DFT results

W on Pd's site in amorphous Pd80Si20, mean over sites
functional: RPBE on r2SCAN geometries
remark: not checked against measurements; a learned potential made the glass; only 2 sites gave a value; sites were chosen for an easy hop of the host's atom
Eb(solute–V_Pd), neighbouring pair, positive for attraction: -0.30 eV